{"compound": "TiBr3", "system": "sheet", "method": "DFT (PBEsol)", "minimum optical phonon frequency ω_min at the Γ point (imaginary modes negative) [cm^-1]": -111.1}
{"compound": "akimotoite (MgSiO3)", "system": "(0001) in-plane biaxial strain of -1.5%", "method": "r2SCAN meta-GGA", "minimum optical phonon frequency ω_min at the Γ point (imaginary modes negative) [cm^-1]": 296.9}
{"compound": "C4 Hf1 Mo1 Ta2", "space_group": "Pmm2", "method": "PET-OMAD-S (machine-learned potential)", "minimum optical phonon frequency ω_min at the Γ point (imaginary modes negative) [cm^-1]": 52.24}
{"compound": "Pb2 Se1 Te3 Zn2", "space_group": "R3m", "method": "PET-OMAD-S (machine-learned potential)", "minimum optical phonon frequency ω_min at the Γ point (imaginary modes negative) [cm^-1]": -25.44}
{"compound": "Al4 S2 Se1 Te1", "space_group": "P3m1", "system": "under 3 GPa", "method": "PET-OMAD-S+D3(BJ) (machine-learned potential)", "minimum optical phonon frequency ω_min at the Γ point (imaginary modes negative) [cm^-1]": 30.98}
{"compound": "trigonal Ge2Sb2Te5", "system": "(0001) biaxial strain, ε∥ = -2.4%, ε⊥ = 0", "method": "DFT-LDA", "minimum optical phonon frequency ω_min at the Γ point (imaginary modes negative) [cm^-1]": 36.62}
{"compound": "Ge1 Ni4 Si3", "space_group": "R3", "method": "MACE-MPA-0 (machine-learned potential)", "minimum optical phonon frequency ω_min at the Γ point (imaginary modes negative) [cm^-1]": 126.3}
{"compound": "Li2 Nb1 O6 Sb1", "space_group": "R-3", "system": "[0001] axis strained uniaxially by +0.75%", "method": "DFT (PBE)", "minimum optical phonon frequency ω_min at the Γ point (imaginary modes negative) [cm^-1]": 142.3}
{"compound": "Mg1 O4 Si2", "space_group": "Imma", "method": "MACE-MPA-0 (machine-learned potential)", "minimum optical phonon frequency ω_min at the Γ point (imaginary modes negative) [cm^-1]": 114.0}
{"compound": "Ir1 O8 Ru3", "space_group": "P2/m", "method": "GFN1-xTB (tight binding)", "minimum optical phonon frequency ω_min at the Γ point (imaginary modes negative) [cm^-1]": 105.0}
{"compound": "Ge1 Sn1", "space_group": "P63mc", "system": "[11-20] axis strained uniaxially by -0.8%", "method": "DFT (PBE)", "minimum optical phonon frequency ω_min at the Γ point (imaginary modes negative) [cm^-1]": 37.61}
{"compound": "S4 W1 Zr1", "space_group": "Pc", "method": "GFN1-xTB (tight binding)", "minimum optical phonon frequency ω_min at the Γ point (imaginary modes negative) [cm^-1]": 64.72}
{"compound": "beta-HGaO2", "space_group": "Pmn21", "method": "DFT (PBEsol)", "minimum optical phonon frequency ω_min at the Γ point (imaginary modes negative) [cm^-1]": 150.7, "⟨ε∞⟩": 3.975, "static refractive index n(0) averaged over directions": 1.994, "observed": "HGaO2 (orthorhombic, Pnma): refractive index 1.84"}
{"compound": "Al1 B2 Ga2 N5", "space_group": "Imm2", "system": "(001) in-plane biaxial strain of -3.6%", "method": "rVV10", "minimum optical phonon frequency ω_min at the Γ point (imaginary modes negative) [cm^-1]": 138.8}
{"compound": "Ga2 In1 Sb3", "space_group": "I-4m2", "method": "PET-OMAD-S+D3(BJ) (machine-learned potential)", "minimum optical phonon frequency ω_min at the Γ point (imaginary modes negative) [cm^-1]": 38.90}
{"compound": "O6 Pb1 Sr1 Ti2", "space_group": "Fm-3m", "method": "SevenNet-l3i5 (machine-learned potential)", "minimum optical phonon frequency ω_min at the Γ point (imaginary modes negative) [cm^-1]": -158.4}